At the HISS level, tetragonal Cd5Sc4Ti (space group P4/mmm) shows a total magnetic moment per atom of 0.14 Bohr magnetons per atom.

At the r2SCAN level, monoclinic Cr3Rh7 (space group C2/m) (remark: not the ground state) shows a ΔHf of -0.12 eV/atom.

At the mBEEF level, orthorhombic Al2As3In2P (space group Cmmm) (P = 8 GPa) shows an electronic density of states near the Fermi level (within about 0.2 eV) of 0.400 states/eV per atom.

According to PBEsol, MnPtZn2 (space group P4/mmm) (at 2.5 GPa) has an electronic density of states near the Fermi level (within about 0.2 eV) of 0.585 states/eV per atom, an avg. Fermi velocity vF of 4.739 10⁵ m/s, a spin polarization ratio near the Fermi energy of -49.91 % and a highest spin magnetic moment among all atomic sites of 3.364 μB.

At the PBEsol level, GdSiO (space group C2/m) shows a cell volume per atom of 17.3 Å³ per atom.

According to PBE0, BeSnPAs (space group Cc) has a cell volume per atom of 20.8 Å³ per atom.

At the LDA level, monoclinic As2In2ORb2 (space group C2/m) shows a cell volume per atom of 25.8 Å³ per atom.

At the PBEsol level, orthorhombic CuHfPb (space group Pnma) (biaxially strained by +1% in the (100) plane) shows a calculated Eg of 0.00 eV.

According to optPBE-vdW, monoclinic C10H10Cl4N2Pt (space group C2/m) has a calculated minimum direct band gap of 0.699 eV.

At the optB88-vdW level, monoclinic HfPtS2Se2 (space group Cm) shows an effective mass of electrons of 0.40 mₑ.

According to HSE06, orthorhombic O4Pb2Sn (space group Pnma) has a calculated Eg of 3.30 eV.

At the revTPSS level, orthorhombic GeNb (space group Immm) shows an electronic density of states near the Fermi level (within about 0.2 eV) of 0.282 states/eV per atom and an avg. Fermi velocity vF of 3.359 10⁵ m/s.